- CoCuAl3 (11-20) surface [R3m], 5.5 Å film: r2SCAN magnetic moment 0.3 μ_B/atom
- uranous-uranic oxide (100) surface [Cmmm], 10.4 Å film: PBEsol magnetic moment 0.2 μ_B/atom
- BaWFeP2 (100) surface [I-4m2], 3.8 Å film: PBEsol magnetic moment 0.4 μ_B/atom
- CaMo2O6 [C2/m]: BLYP magnetic moment 0.2 μ_B/atom
- Eu2PBr (11-20) surface [R-3m], 6.3 Å film: r2SCAN magnetic moment 3.5 μ_B/atom
- U2Ir2Sn [P4/mbm]: PBEsol magnetic moment 0.4 μ_B/atom
- CoPtCu2 (110) surface [P4mm], 3.8 Å film: HISS magnetic moment 0.6 μ_B/atom
- PtCoGe, (010) film, about 9 Å thick (on the ordered crystal's own axes), with Ru for the outermost Co: HISS magnetic moment 0.6 μ_B/atom